| Crystal | Symmetry | Case | Method | Formation energy with Fermi level in mid gap [eV] |
|---|---|---|---|---|
| GaSe | C2/m | Cl on Se's site, site 4i at 0.04 0 0.33, in the growth that favours it most | r2SCAN+rVV10 with HSE06 band edges | 0.89 |